First-principles data

## In-Ga-Zn oxide (amorphous, 3:1:1 metal atomic ratio), nearest metal to an H on metal at an O vacancy holding one H (charge -1; with two electrons trapped on metals)
r2SCAN ΔSCF results
remark: not checked against measurements; a learned potential made the glass; most sites may ionize in a larger cell; most sites are probably less stable than at charge +1
1σ width of the Zn 2p core-level shift (CLS) distribution for the 5 sites where that species is Zn: 0.47 eV

## In-Ga-Zn oxide (amorphous, 1:1:2 metal atomic ratio), nearest metal to an H on metal at an O vacancy holding two H (charge +2)
HSE06 ΔSCF on r2SCAN geometries results
remark: not checked against measurements; a learned potential made the glass; some sites include a lasting rearrangement of the glass
1σ width of the Zn 2p core-level shift (CLS) distribution for the 4 sites where that species is Zn: 0.27 eV

## amorphous In-Ga-Zn oxide (In:Ga:Zn = 4:2:3), metal with a share of the trapped electrons at an O vacancy holding one H (charge -1; with two electrons trapped on metals)
HSE06 ΔSCF on r2SCAN geometries results
remark: not checked against measurements; a learned potential made the glass; most sites may ionize in a larger cell; most sites are probably less stable than at charge +1
1σ width of the Zn 2p core-level shift (CLS) distribution for the 4 sites where that species is Zn: 0.23 eV

## underdense amorphous InGaZnO4 of density 4.75 g/cm³, nearest metal to an H on metal at interstitial H (charge -1)
r2SCAN ΔSCF results
remark: not checked against measurements; a learned potential made the glass; most sites include a lasting rearrangement of the glass; most sites probably have a lower form
1σ width of the Zn 2p core-level shift (CLS) distribution for the 7 sites where that species is Zn: 0.44 eV

## In-Ga-Zn oxide (amorphous, 1:1:4 metal atomic ratio), metal atom (of those within 4 Å) whose 1s level changes most at interstitial H (charge +1)
LAK ΔSCF on r2SCAN geometries results
remark: not checked against measurements; a learned potential made the glass; some sites include a lasting rearrangement of the glass
1σ width of the Zn 2p core-level shift (CLS) distribution for the 8 sites where that species is Zn: 0.44 eV

## In-Ga-Zn oxide (amorphous, 5:1:3 metal atomic ratio), metal atom (of those within 4 Å) whose 1s level changes most at interstitial H (charge +1)
HSE06 ΔSCF on r2SCAN geometries results
remark: not checked against measurements; a learned potential made the glass; some sites aren't minima in HSE06; some sites include a lasting rearrangement of the glass
1σ width of the Zn 2p core-level shift (CLS) distribution for the 6 sites where that species is Zn: 0.16 eV

## amorphous In-Zn oxide (In:Zn = 1:3), metal atom (of those within 4 Å) whose 1s level changes most at interstitial H (charge +1)
r2SCAN ΔSCF results
remark: not checked against measurements; a learned potential made the glass; some sites include a lasting rearrangement of the glass
1σ width of the Zn 2p core-level shift (CLS) distribution for the 15 sites where that species is Zn: 0.32 eV

## amorphous oxide of In and Zn in the atomic ratio 1:1, metal with a share of the trapped electrons at interstitial H (charge -1; with two electrons trapped on metals)
r2SCAN ΔSCF results
remark: not checked against measurements; a learned potential made the glass; some sites may ionize in a larger cell; most sites include a lasting rearrangement of the glass; most sites are probably less stable than at charge +1
1σ width of the Zn 2p core-level shift (CLS) distribution for the 6 sites where that species is Zn: 0.23 eV

## In-Ga-Zn oxide (amorphous, 4:1:1 metal atomic ratio), random atom, no defects introduced
HSE06 ΔSCF on r2SCAN geometries results
remark: not checked against measurements; a learned potential made the glass
Zn 2p ΔBE spread (1σ over 8 sites): 0.24 eV
Zn 2p BE shift vs. the defect-free film's Zn mean (average of the 5 sites with 4 O as bonded neighbors): 0.02 eV
Zn 2p BE shift vs. the defect-free film's Zn mean (average of the 3 sites with 5 O as bonded neighbors): -0.11 eV

## In-Ga-Zn oxide (amorphous, 2:1:3 metal atomic ratio), nearest metal to an H on metal at interstitial H (charge -1)
HSE06 ΔSCF on r2SCAN geometries results
remark: not checked against measurements; a learned potential made the glass; some sites aren't minima in HSE06; most sites probably have a lower form
1σ width of the Zn 2p core-level shift (CLS) distribution for the 4 sites where that species is Zn: 0.47 eV

## amorphous In-Ga-Zn oxide (In:Ga:Zn = 2:1:2), metal with a share of the trapped electrons at interstitial H (charge -1; with two electrons trapped on metals)
LAK ΔSCF on r2SCAN geometries results
remark: not checked against measurements; a learned potential made the glass; some sites may ionize in a larger cell; most sites include a lasting rearrangement of the glass; most sites are probably less stable than at charge +1
1σ width of the Zn 2p core-level shift (CLS) distribution for the 9 sites where that species is Zn: 0.42 eV

## In-Ga-Zn oxide (amorphous, 1:2:1 metal atomic ratio), metal with a share of the trapped electrons at interstitial H (charge -1; with two electrons trapped on metals)
HSE06 ΔSCF on r2SCAN geometries results
remark: not checked against measurements; a learned potential made the glass; some sites may ionize in a larger cell; some sites include a lasting rearrangement of the glass; most sites are probably less stable than at charge +1
1σ width of the Zn 2p core-level shift (CLS) distribution for the 4 sites where that species is Zn: 0.34 eV

## In-Ga-Zn oxide (amorphous, 1:3:6 metal atomic ratio), metal atom (of those within 4 Å) whose 1s level changes most at an O vacancy (charge +2)
HSE06 ΔSCF on r2SCAN geometries results
remark: not checked against measurements; a learned potential made the glass; some sites aren't minima in HSE06; some sites include a lasting rearrangement of the glass
1σ width of the Zn 2p core-level shift (CLS) distribution for the 12 sites where that species is Zn: 0.44 eV

## In-Ga-Zn oxide (amorphous, 1:3:2 metal atomic ratio), nearest metal to an H on metal at an O vacancy holding one H (charge -1; with two electrons trapped on metals)
HSE06 ΔSCF on r2SCAN geometries results
remark: not checked against measurements; a learned potential made the glass; some sites may ionize in a larger cell; some sites aren't minima in HSE06; some sites include a lasting rearrangement of the glass; most sites are probably less stable than at charge +1
1σ width of the Zn 2p core-level shift (CLS) distribution for the 6 sites where that species is Zn: 0.24 eV

## In-Ga-Zn oxide (amorphous, 10:1:1 metal atomic ratio), random atom, no defects introduced
r2SCAN ΔSCF results
remark: not checked against measurements; a learned potential made the glass
Zn 2p ΔBE spread (1σ over 8 sites): 0.22 eV
Zn 2p BE shift vs. the defect-free film's Zn mean (average of the 5 sites with 4 O as bonded neighbors): 0.05 eV
Zn 2p BE shift vs. the defect-free film's Zn mean (average of the 3 sites with 5 O as bonded neighbors): -0.06 eV

## amorphous oxide of Ga and Zn in the atomic ratio 1:5, metal with a share of the trapped electrons at an O vacancy holding one H (charge -1; with two electrons trapped on metals)
LAK ΔSCF on r2SCAN geometries results
remark: not checked against measurements; a learned potential made the glass; some sites may ionize in a larger cell; most sites are probably less stable than at charge +1
1σ width of the Zn 2p core-level shift (CLS) distribution for the 9 sites where that species is Zn: 0.37 eV